Computed values

Formula  Symmetry  Method  Result  experimental value
Sr2MnRuO6 (strontium manganese ruthenium oxide)  P4/mmm  r2SCAN  density 6.03 g/cm3; energy relative to competing phases 28 meV/atom; E_coh 5.33 eV atom⁻¹; density of states at the Fermi level 0.15 per eV per atom  -
Cs2 P2 Si1  Ibam  r2SCAN+rVV10  density 3.65 g/cm3; energy relative to competing phases -110 meV/atom; E_coh 3.34 eV atom⁻¹  -
Rb-Au-Sn compound Rb5AuSn4  Cc  r2SCAN  density 3.88 g/cm3; energy relative to competing phases 46 meV/atom; E_coh 2.34 eV atom⁻¹  -
Ti2V2Mo5C9  P-6m2  r2SCAN  density 7.32 g/cm3; energy relative to competing phases 48 meV/atom; E_coh 6.84 eV atom⁻¹; density of states at the Fermi level 0.25 per eV per atom  -
Li-Lu-Pd compound Li2LuPd  F-43m  r2SCAN  density 6.77 g/cm3; energy relative to competing phases 153 meV/atom; E_coh 3.22 eV atom⁻¹; density of states at the Fermi level 0.45 per eV per atom  -
Li4Co3Cr2O10 (lithium cobalt chromium oxide)  R-3m  r2SCAN  density 4.76 g/cm3; energy relative to competing phases 39 meV/atom; E_coh 4.87 eV atom⁻¹; density of states at the Fermi level 0.17 per eV per atom  -
Sm-Ni-Zn compound Sm2Ni3Zn  R-3m  PBE  density 8.86 g/cm3; energy relative to competing phases 70 meV/atom; density of states at the Fermi level 0.79 per eV per atom  -
CrVF5 (chromium vanadium fluoride)  C2/c  r2SCAN+U+rVV10  density 3.69 g/cm3; energy relative to competing phases 58 meV/atom  -
Li2Fe2MoO5  Cm  r2SCAN+U  density 5.12 g/cm3; energy relative to competing phases 58 meV/atom; density of states at the Fermi level 0.23 per eV per atom  -
Bi1 Cu2 O10 Sr4 Tl1  I4/mmm  r2SCAN  density 7.03 g/cm3; energy relative to competing phases 39 meV/atom; E_coh 4.52 eV atom⁻¹; density of states at the Fermi level 0.12 per eV per atom  -
NaMg4As3  R-3m  PBE  density 3.02 g/cm3; energy relative to competing phases 17 meV/atom; E_coh 2.62 eV atom⁻¹  -
high-pressure Ama2 lithium tetrahydridoborate  -  PBE  density 0.70 g/cm3; energy relative to competing phases 20 meV/atom; E_coh 3.14 eV atom⁻¹  LiBH4 (phase not stated): density = 0.66 g/cm³ (298 K, orthorhombic)
Pb7Br3Cl11  Pm  r2SCAN+rVV10  density 5.99 g/cm3; E_coh 3.28 eV atom⁻¹  -
LiNbO3-type lithium metatantalate  -  r2SCAN  density 7.45 g/cm3; energy relative to competing phases -38 meV/atom; E_coh 6.56 eV atom⁻¹  density = 7.43 g/cm³
BiFeO4 (bismuth iron oxide)  P2/c  r2SCAN  density 7.73 g/cm3; energy relative to competing phases 55 meV/atom; E_coh 4.25 eV atom⁻¹; density of states at the Fermi level 0.02 per eV per atom  -
Ni3Sn4  C2/m  PBE  density 8.42 g/cm3; energy relative to competing phases -7 meV/atom; E_coh 4.07 eV atom⁻¹; density of states at the Fermi level 0.42 per eV per atom  density = 8.65 g/cm³ (298 K)
ThVN3  Pnma  PBE  density 9.25 g/cm3; energy relative to competing phases -7 meV/atom; E_coh 6.71 eV atom⁻¹; density of states at the Fermi level 0.11 per eV per atom  -
Cl2 H2 O5  Cm  r2SCAN+D4  density 2.06 g/cm3; energy relative to competing phases 169 meV/atom  -
MnTaBr6 (manganese tantalum bromide)  Pnnm  r2SCAN+U+rVV10  density 5.07 g/cm3  -
Cl1 H3 K1 O4 P1  P3  r2SCAN  density 2.19 g/cm3; energy relative to competing phases 31 meV/atom; E_coh 4.10 eV atom⁻¹  -
Mg2BN2Cl  C2/c  r2SCAN  density 2.28 g/cm3; energy relative to competing phases 2 meV/atom; E_coh 4.80 eV atom⁻¹  Mg2BN2Cl (orthorhombic): density = 2.385 g/cm³ (powder, X-ray density)
Sc-Ni-Ga compound ScNiGa2  Cmcm  r2SCAN  density 6.60 g/cm3; energy relative to competing phases -44 meV/atom; E_coh 4.28 eV atom⁻¹; density of states at the Fermi level 0.37 per eV per atom  -
CsVF3 (cesium vanadium fluoride)  P6_3/mmc  r2SCAN+U  density 4.36 g/cm3; energy relative to competing phases 33 meV/atom  -
PtGaSe3 (platinum gallium selenide)  P3m1  r2SCAN+rVV10  density 7.27 g/cm3; energy relative to competing phases 31 meV/atom; E_coh 3.96 eV atom⁻¹  -
Ta5Ni2OsSe2 (tantalum nickel osmium selenide)  P4mm  r2SCAN+rVV10  density 13.56 g/cm3; energy relative to competing phases 171 meV/atom; E_coh 6.91 eV atom⁻¹; density of states at the Fermi level 0.83 per eV per atom  -
MnBe4Zn  F-43m  PBE  density 4.56 g/cm3; energy relative to competing phases 78 meV/atom; E_coh 3.37 eV atom⁻¹; density of states at the Fermi level 0.33 per eV per atom  -
wurtzite beryllium monoxide  -  BEEF-vdW  density 2.92 g/cm3  density = 3.03 g/cm³ (alpha, 300 K)
C1 K4 O5  P2_1  PBEsol  density 2.45 g/cm3  -
Co2 H1 Na1 O4  P-3m1  r2SCAN  density 5.08 g/cm3; energy relative to competing phases 2 meV/atom; E_coh 4.44 eV atom⁻¹  -
LiHS  P4/nmm  r2SCAN  density 1.29 g/cm3; E_coh 3.13 eV atom⁻¹  LiHS (P42/mmc): density = 1.38 g/cm³
B2 Be1 O4  P2/c  r2SCAN+rVV10  density 2.12 g/cm3; E_coh 6.65 eV atom⁻¹  -
FeVF6 (iron vanadium fluoride)  P2_1/c  r2SCAN  density 3.56 g/cm3; energy relative to competing phases -3 meV/atom; E_coh 4.78 eV atom⁻¹  -